Calculated properties

[HSE06] barium gold zinc germanide (BaAuZnGe2) (I4mm): theoretical bandgap energy = 0.00 eV
[r²SCAN-L] Pd-Au-In compound PdAuIn2 (P-3m1), under biaxial strain of -1.5% in the (0001) plane: theoretical bandgap energy = 0.00 eV
[PBEsol] Ge3Si2C (P3m1), (10-10)-plane biaxial strain: +1%, cell clamped out of plane (remark: without LO-TO splitting): highest-frequency Γ mode without LO–TO splitting = 723 1/cm
[AM05] Ca-Mg-Ag-Au compound Ca6Mg3AgAu2 (Cmmm): density of states N(E) averaged over approximately E_F ± 0.4 eV = 0.730 states/eV per atom
[LDA] Ca-Cu-Al compound CaCuAl (P4/nmm): theoretical bandgap energy = 0.00 eV
[HSE06] Zr-Zn-In compound Zr2Zn3In (Pmm2): mean atomic volume = 18.5 Å3/atom
[r2SCAN] Mn-Co-Sn compound MnCo2Sn3 (Cmmm), under biaxial strain of +2% in the (100) plane: d_max from Sn to its first coordination shell = 3.182 Å
[r2SCAN] wolframite-type TaGaO4, uniaxial strain ε = +0.5% along [100]: theoretical lowest direct band-gap energy E_dir = 4.288 eV
[r2SCAN] In5GaP4Bi2 (P3m1): enthalpy of formation = -0.17 eV per atom
[HISS] Ni-Ag compound Ni2Ag3 (R-3m) (remark: doubtful): maximum spin magnetic moment on a single atom = 1.220 Bohr magnetons
[r2SCAN] ordered Sc2S0.5Se2.5 (C2/m): mean atomic volume = 23.8 Å3/atom
[LDA] Ir2CuPt (Fm-3m): enthalpy of formation = 0.36 eV per atom
[rev-vdW-DF2] CdI2-type HfSe2, uniaxial strain ε = +1% along [0001]: lowest zone-centre optic mode frequency (negative when imaginary) = 93.07 1/cm, mean κ_lat (T = 300 K) = 8.129 W/mK, in-plane (⊥ c) lattice thermal conductivity at 300 K = 11.12 W/mK, lattice thermal conductivity κ_L along c at 300 K = 2.149 W/mK, directionally averaged lattice thermal conductivity at 300 K without isotope scattering = 8.207 W/mK
[HSE06] Sn2Be2P3Sb (C2), same cell size and shape as Be2Sn2P3As: theoretical bandgap energy = 0.82 eV
[r2SCAN] Ba-Zn-Al compound Ba2ZnAl (R3m) (remark: doubtful): ω_p ∥ c = 1.724 eV, ρ_0 × λ (∥ c) = 45.09 10⁻¹⁶ Ω m²
[SevenNet-0 (machine-learned potential)] InAgTe2O8 (C2/m): lowest zone-centre optic mode frequency (negative when imaginary) = 42.45 1/cm